amorphous HfO2 with 6.7 F per nm², top Hf atom (originally bonded to 5 F and 1 O) carrying 4 C2H5 (the surface has 4 F fewer), 1.19 nm² cell
functional: r2SCAN+rVV10
remark: a state may be metastable; one patch of a glass that a learned potential made; the surface is metastable, as it has a lower form
atoms-in-molecules (AIM) Bader charge of Hf: 2.43 e
total ligand charge from Bader analysis: -2.27 e
outward displacement of the Hf atom: 0.12 angstrom
minimum Hf-surface bond length: 1.99 angstrom
number of bonds still linking the Hf atom to the surface: 2